DFT results

the (10-13)[1-210] symmetric tilt grain boundary in hcp Ru by r2SCAN meta-GGA (remark: not checked against measurements) → work of separation, W_sep 5.85 J m-2